Simulation summary

Sr3Ta2O8 (space group C2/c), at 300 K
functional: r2SCAN meta-GGA
lattice thermal conductivity κ_L: 4.0 W/m-K
monoisotopic lattice thermal conductivity: 4.0 W/m-K
lattice thermal conductivity of a polycrystal with 100 nm grains: 2.6 W/m-K
thermal diffusivity α (lattice only): 1.9 mm²/s
constant-volume heat capacity: 2.14 MJ/(m³ K)
specific-heat-weighted anharmonic phonon linewidth in percent of frequency: 2.5